Computed values

HSE06 hybrid DFT gives Zr4TeS3 (Pmm2, #25) a theoretical band gap of 0.00 eV.